[r2SCAN+rVV10] W4Al3B4 (space group P42/nmc): K_0 = 262 GPa